Computed values

## ordered Hf0.75Zr0.25N [P6_3/mmc, hexagonal], (10-10) facet
r2SCAN meta-GGA results
surface energy: 2.1 J/m2

## magnesium aluminate spinel, (110) facet
r2SCAN meta-GGA results
surface energy: 2.1 J/m2
lab value: MgAl2O4 (spinel, Fd-3m): mean surface energy = 1.8 J/m² (surface enthalpy, derived indirectly, oxide melt solution calorimetry)

## Ta2Nb4PtAl [Pmmm, orthorhombic], (110) facet
r2SCAN meta-GGA results
surface energy: 2.6 J/m2

## YZrPd6 [P4/mmm], (113) surface
r2SCAN meta-GGA results
surface energy: 1.8 J/m2

## GeSiB39As39 [Pmm2, orthorhombic], (031) facet
r2SCAN meta-GGA results
remark: may be polar
surface energy: 2.0 J/m2

## tetragonal SiS2 [I-42d], (110) surface
r2SCAN+rVV10 results
surface energy: 0.8 J/m2

## Sr2CaGe2N2 [P2_1/m, monoclinic], (20-1) facet
r2SCAN meta-GGA results
surface energy: 0.8 J/m2

## GaSn9 [I-4, tetragonal], (231) facet
r2SCAN meta-GGA results
surface energy: 0.7 J/m2

## Mg5SiSb [P4/mmm, tetragonal], (102) facet
r2SCAN meta-GGA results
remark: perhaps lowered by a distortion
surface energy: 0.3 J/m2

## NH4Ga4F12 [I-43m], (321) surface
r2SCAN meta-GGA results
remark: perhaps lowered by a distortion
surface energy: 0.1 J/m2

## YMgB4 [Cmmm], (201) surface
r2SCAN meta-GGA results
surface energy: 2.1 J/m2

## Ga4SiAs4 [P31m], (2-1-14) surface
r2SCAN meta-GGA results
surface energy: 0.8 J/m2

## Cd4Te3S [R3m], (11-20) surface
r2SCAN meta-GGA results
surface energy: 0.2 J/m2

## cesium strontium iodide (CsSrI3) [Cmcm, orthorhombic], (131) facet
r2SCAN meta-GGA results
surface energy: 0.2 J/m2

## nitrosonium tetrafluoroborate ((NO)(BF4)) [Pnma, orthorhombic], (210) facet
r2SCAN+rVV10 results
surface energy: 0.2 J/m2

## MnCoSi3 [Pbcn, orthorhombic], (021) facet, treated as non-magnetic
r2SCAN meta-GGA results
surface energy: 2.0 J/m2